First-principles data

Q: What does PET-OMAD-S (machine-learned potential) give for SrPt2ZnMg (space group I-4m2)?
A: The VRH shear modulus G is 28.06 GPa, the Young's modulus E in the Hill approximation is 75.95 GPa, the elastic stiffness coefficient c11 is 113.7 GPa, the elastic stiffness coefficient c12 is 59.01 GPa, the elastic stiffness coefficient c13 is 76.11 GPa and the elastic stiffness coefficient c33 is 138.4 GPa.

Task: estimate the GGA-PBEsol result for KBiSeTe (space group #160).
Answer: VRH shear modulus G 17.61 GPa, Young's modulus E in the Hill approximation 44.43 GPa, elastic stiffness coefficient c11 59.47 GPa, elastic stiffness coefficient c12 16.99 GPa and elastic stiffness coefficient c13 20.34 GPa